Simulation summary

Cd6PbO8(211) (Fm-3m) by DFT-r2SCAN => surface energy per unit area 1.25 J m⁻²
MgInF5 (C2/c), (010) surface by DFT-r2SCAN => surface energy per unit area 0.48 J m⁻²
W5N6(10-10) (P63/mcm) by DFT-r2SCAN => surface energy per unit area 3.01 J m⁻²
YPt7Al2 (I4/mmm), (118) surface by r²SCAN+rVV10 => surface energy per unit area 2.01 J m⁻²
InSbF6(14-50) (R-3) by r²SCAN+rVV10 => surface energy per unit area 0.22 J m⁻²
Rh3Ca4(110) (I-43d) by DFT-r2SCAN (remark: perhaps lowered by a distortion) => surface energy per unit area 0.31 J m⁻²
CsCl-type PdCa(110) (Pm-3m) by DFT-r2SCAN => surface energy per unit area 0.78 J m⁻²
Sc4S3 (I-43d), (321) surface by DFT-r2SCAN => surface energy per unit area 1.17 J m⁻²
C2F4 (TFE) (P21/c), (110) facet by r²SCAN+rVV10 => surface energy per unit area 0.13 J m⁻²
CdAs2 (cadmium diarsenide) (I4122), (321) facet by r²SCAN+rVV10 => surface energy per unit area 0.70 J m⁻²
NdAgCs2Br6(110) (Fm-3m) by r²SCAN+rVV10 => surface energy per unit area 0.26 J m⁻²
Zn3HgO4(230) (Pmn21) by DFT-r2SCAN => surface energy per unit area 0.88 J m⁻²
CdAsP (Pna21), (110) surface by DFT-r2SCAN => surface energy per unit area 0.50 J m⁻²
Ga2ZrMg(100) (P4/mmm) by DFT-r2SCAN => surface energy per unit area 1.23 J m⁻²
ZnPtSr(100) (Pnma) by DFT-r2SCAN => surface energy per unit area 0.86 J m⁻²
AuPrTe2(111) (Pbcm) by r²SCAN+rVV10 => surface energy per unit area 0.65 J m⁻²